Simulation summary

Formula & Symmetry & Theory & Remark & Energy of mixing from BaLaAgS3 and BaLaNaS3 in the Cmcm structure [meV/atom] \\
\hline
Ba2La2NaAgS6 & Amm2 & AM05 & doubtful: it includes the strain energy of another functional's geometry & 0.001 \\